Computed values

CoPd4Al5(110) in P4/mmm, #123, 4.2 Å thick film
functional: PBEsol
mean density of states in a window of roughly ±0.2 eV centred on E_F: 0.544 states/eV per atom
largest atomic spin magnetic moment: 0.000 Bohr magnetons

MgIr8 in I4/mmm, #139
functional: PBEsol
mean density of states in a window of roughly ±0.2 eV centred on E_F: 0.968 states/eV per atom
Hill shear modulus: 185.4 GPa
VRH-averaged elastic modulus E: 464.9 GPa
C11: 567.1 GPa
C12: 161.1 GPa
C13: 208.1 GPa

Sr4YTe5(110) in I4/m, #87, 21.7 Å thick film
functional: MS0
mean density of states in a window of roughly ±0.2 eV centred on E_F: 0.327 states/eV per atom

LaCuGe2 in Cmcm, #63
functional: r²SCAN
mean density of states in a window of roughly ±0.2 eV centred on E_F: 0.259 states/eV per atom

Mg3PdIn(100) in C2/m, #12, 10.2 Å thick film
functional: PBEsol
remark: doubtful
mean density of states in a window of roughly ±0.2 eV centred on E_F: 0.384 states/eV per atom

MoNiSi(001) in Pnma, #62, 10.4 Å thick film
functional: r²SCAN+SOC
mean density of states in a window of roughly ±0.2 eV centred on E_F: 0.694 states/eV per atom

HfNbMn2(110) in Fm-3m, #225, 8.7 Å thick film
functional: PBEsol
mean density of states in a window of roughly ±0.2 eV centred on E_F: 0.992 states/eV per atom
spin polarisation of the electronic states near the Fermi level: -41.35 %
largest atomic spin magnetic moment: 1.840 Bohr magnetons

MnPdAl2 in P4/mmm, (110) surface, 4.0 Å film
functional: r²SCAN
mean density of states in a window of roughly ±0.2 eV centred on E_F: 0.549 states/eV per atom
spin polarisation of the electronic states near the Fermi level: -18.43 %
largest atomic spin magnetic moment: 3.572 Bohr magnetons

BaPdNiGa(11-20) in R3m, #160, 4.3 Å thick film
functional: r²SCAN
remark: doubtful
mean density of states in a window of roughly ±0.2 eV centred on E_F: 0.731 states/eV per atom

Y2Ni2Sn, (100) film, ca. 7 Å thick, in the ordered crystal's own setting, outermost Ni sites occupied by Pt
functional: PBEsol
mean density of states in a window of roughly ±0.2 eV centred on E_F: 0.645 states/eV per atom

Ru2O5 in C2/m, (100) surface, 7.7 Å film
functional: r²SCAN
mean density of states in a window of roughly ±0.2 eV centred on E_F: 0.563 states/eV per atom

ordered HfSe1.25Te0.75 in Pm, #6, sheet, number of layers: 1
functional: LDA
mean density of states in a window of roughly ±0.2 eV centred on E_F: 0.137 states/eV per atom